## IrLiK₃O₄ (C2/c)
r2SCAN results
formation energy: -1.5 eV per atom